Simulation summary

We ran r2SCAN meta-GGA on TbRuAl4Ge2 (R-3m, no. 166) and found that its cell volume per atom is 19.0 Å3/atom.
When Sb2Te2S (Pm) is calculated with r²SCAN+rVV10, the cell volume per atom is 31.6 Å3/atom.